Calculated properties

1. La2Sc3P4As [Imm2], +2.4% biaxial strain in the (010) plane, other dimensions held: CHGNet 0.3.0 (machine-learned potential) ΔE vs. the undeformed cell 12.41 meV atom⁻¹, mean in-plane stress σ∥ (positive = tensile) 3.293 GPa
2. Cu2ZnSnSeTe3 [Cm, monoclinic], +3% biaxial strain in the (001) plane: HSEsol ΔE vs. the undeformed cell 9.959 meV atom⁻¹, mean in-plane stress σ∥ (positive = tensile) 1.948 GPa
3. MgCd5Te6 [C222], +4.5% shear strain between [010] and [001]: SevenNet-l3i5 (machine-learned potential) ΔE vs. the undeformed cell 3.701 meV atom⁻¹, stress in shear 0.733 GPa
4. ZrO2 [Pca21], +0.5% biaxial strain in the (010) plane: rigid-ion Morse (force field) ΔE vs. the undeformed cell 0.935 meV atom⁻¹, mean in-plane stress σ∥ (positive = tensile) 2.607 GPa
5. 8H-SiC [P63mc], +1.5% uniaxial strain along [0001]: r2SCAN ΔE vs. the undeformed cell 4.024 meV atom⁻¹, uniaxial stress (tension positive) 8.293 GPa
6. Mg5S3Se2 [Cm, monoclinic], +2.4% biaxial strain in the (001) plane: PBEsol ΔE vs. the undeformed cell 4.871 meV atom⁻¹, mean in-plane stress σ∥ (positive = tensile) 1.330 GPa
7. BaNiF6 [R-3m, rhombohedral], +2% uniaxial strain along [1-100], other dimensions held: r2SCAN ΔE vs. the undeformed cell 1.432 meV atom⁻¹, uniaxial stress (tension positive) 1.611 GPa
8. Mo2Ru4AgAl [R-3m, rhombohedral], -3.6% uniaxial strain along [0001], other dimensions held: PET-OMat-S (machine-learned potential) ΔE vs. the undeformed cell 24.43 meV atom⁻¹, uniaxial stress (tension positive) -15.81 GPa